First-principles data

Calculations on Sb substituting for Zn (12-fold site) in Zr3Zn3N (Fd-3m) (1 in 12) with r²SCAN yield a substitution energy of 0.1 eV.